Li3SrTaO5 [P-1] | DFT-HSE06 | calculated least direct gap: 6.03 eV
cotunnite-type tin dichloride [Pnma] | optB86b-vdW | density: 4.06 g/cm³ | energy above competing phases: -295 meV/atom; vs measured: density 3.95 g/cm³ (orthorhombic, 298 K)